First-principles data

crystal  space group  theory  result
Bi6MoO12  R-3  r²SCAN shifted to the HSE06 gap  refractive index at 589 nm (across c) 2.74; refractive index at 589 nm (along c) 2.62
Pt5AuZn4  P4/mmm, No. 123  r²SCAN  nearest neighbours (Pt–Zn) 2.62 Å; nearest neighbours (Au–Au) 2.87 Å